compound & case & theory & remark & result \\
\hline
otherwise clean Si(001)-(2×1) with a Ge top layer & reaction SiHCl2* → SiHCl* + Cl* (decomposition of an adsorbed fragment; the group's Cl moves to a surface Ge atom that is three or more bonds from its site, and its Si atom bonds to a surface Ge atom that is two bonds from its site) at the two atoms of one dimer (Ge-SiHCl2 and Ge-H), slab model with a 2.36 nm² lateral cell & RPBE//r2SCAN+rVV10 & not checked against measurements & reaction energy (to the product, at the best site found) 0.06 eV \\
ALD surface step H$_{2}$* + O* → OH* + H* on Ru(0001) with 11.8 nm⁻² of preadsorbed O & slab area 1.02 × 10⁻¹⁴ cm² per cell & RPBE//rev-vdW-DF2 & not checked against measurements; a stray imaginary mode, so a lower structure may lie near & reaction energy (each species adsorbed separately) -0.53 eV \\
the reaction Rh(EtCp)(CO)2* + O* → Rh(cyclo[C(CHCH3)CHCHCHCH])(CO)2* + OH* on Rh(111) & - & r2SCAN+rVV10//rev-vdW-DF2 & this method puts whole depositions too far uphill; a ligand is bound by another atom than usual; the slab's lower magnetic state isn't used & reaction energy (each species adsorbed separately) -0.79 eV \\
OH/NH-covered β-Si$_{3}$N$_{4}$(0001), with 6.0 OH nm⁻² and 6.0 NH nm⁻² & reaction N-H* + RuO4 → N-RuO3(OH)*, 1.50 nm² of surface per supercell & rev-vdW-DF2//r2SCAN+rVV10 & not checked against measurements; the slab has a lower form & reaction energy (from the separated reactants to the adsorbed products) 1.40 eV \\
loss of one Cl atom from adsorbed Ti(CH$_{3}$)Cl to the N/Ti-terminated TiN(100) surface, leaving Ti(CH$_{3}$)* and Cl* & - & optB88-vdW//rev-vdW-DF2 & this method puts whole depositions too far uphill & reaction energy (each species adsorbed separately) 1.54 eV \\
amorphous SiO$_{2}$ surface with an OH density of 4.1 nm⁻² & reaction O-H* + CoCp2 → O-Co(C5H5)* + CpH (CoCp2 = bis(cyclopentadienyl)cobalt), 1.45 nm² of surface per supercell & HSE06-D3(BJ)//r2SCAN+rVV10 & not checked against measurements; its electronic state is in doubt; one patch of a glass that a learned potential made; other bonds change too; the slab has a lower form & reaction energy (from the separated reactants to the separated products) -0.08 eV; desorption energy of the gaseous product 0.51 eV \\
HBr* → Br* + H* on the Si-terminated C49-TiSi$_{2}$(021) surface (a < c < b) & - & RPBE//rev-vdW-DF2 & not checked against measurements & reaction energy (each species adsorbed separately) -1.42 eV \\
step NH$_{3}$* + F* → NH$_{2}$* + HF* on Mo(110) with a preadsorbed F coverage of 7.1 nm⁻² & slab area 1.12 × 10⁻¹⁴ cm² per cell & optB88-vdW//rev-vdW-DF2 & not checked against measurements; the layer rearranges into a higher form than its reference, and a lower one may exist; an adsorbed state may be short-lived & reaction energy (each species adsorbed separately) 0.84 eV \\